Within LDA, VRh (Pmma) (on the lattice of NbRh) is found to have an electronic density of states near the Fermi level (within about 0.2 eV) of 1.724 states/eV per atom, an average electron speed at the Fermi level of 2.433 10⁵ m/s and a maximum atom-resolved spin moment of 0.003 μ_B. Within PBEsol, KNaBeGeCl6 (R3) (under biaxial strain of +1% in the (0001) plane) is found to have an electron effective mass of 1.20 mₑ. ordered Al1.5Ga2.5C3 (Pm) was studied in r2SCAN, where its cell parameter a equals 5.829 angstrom, its unit-cell edge length b equals 3.365 angstrom, its c-axis length equals 8.762 angstrom, its ρ equals 4.971 g/cm3, its ⟨d_NN⟩ equals 1.987 angstrom and its β angle of the conventional unit cell equals 102.8 degrees. Pb5MgSe6 (C2/m) was studied in PBEsol, where its E_f equals -0.64 eV/atom. Within EAM (force field), FeCoPtNi (Pmmm) (-0.5% biaxial strain in the (001) plane) is found to have an E(ε) − E(0) of 0.234 meV per atom and an average in-plane stress (tensile positive) of -0.652 GPa. Within HSE12, Ag8Ni (I4/mmm) (+3% equibiaxial strain in (001), other strain components zero) is found to have an E(ε) − E(0) of 16.37 meV per atom and an average in-plane stress (tensile positive) of 4.744 GPa. Within rVV10, C6H15Cl3CuN2O (Pna21) (under an applied pressure of 1.5 GPa) is found to have a lowest q = 0 optical phonon frequency ν_opt (minus sign if imaginary) of 37.50 cm-1. Within SevenNet-0 (machine-learned potential), BaCu2SiSe4 (I222) (-0.8% [100] uniaxial strain) is found to have an E(ε) − E(0) of 0.263 meV per atom and a uniaxial normal stress (compression negative) of -0.397 GPa. AuSeO3 (P21/m) was studied in r2SCAN (remark: doubtful: it includes the strain energy of another functional's geometry), where its E_f equals -0.17 eV/atom. Within SevenNet-0 (machine-learned potential), Ga2PtNiN (P4/mmm) (under an applied pressure of 10 GPa) is found to have an atomic volume of 11.8 A^3/atom. Ag2CuRu2 (I4/mmm) was studied in PBEsol, where its atomic volume equals 14.4 A^3/atom. Na3VTe4 (R3m) was studied in r2SCAN, where its electron effective mass equals 0.45 mₑ. Within r2SCAN, InAl3Sb2As2 (R3m) (-0.75% biaxial strain in the (0001) plane) is found to have an E(ε) − E(0) of 1.266 meV per atom and an average in-plane stress (tensile positive) of -0.982 GPa. RuAgCu2 (P2/m) was studied in r2SCAN, where its atomic volume equals 13.6 A^3/atom. CaB2F8 (P-3m1) (under biaxial strain of -0.8% in the (0001) plane) was studied in r2SCAN0, where its computed bandgap energy equals 11.68 eV. Cd2SeTe (Amm2) was studied in r2SCAN+rVV10 (remark: doubtful: two programs disagree under rev-vdW-DF2), where its atomic volume equals 27.7 A^3/atom.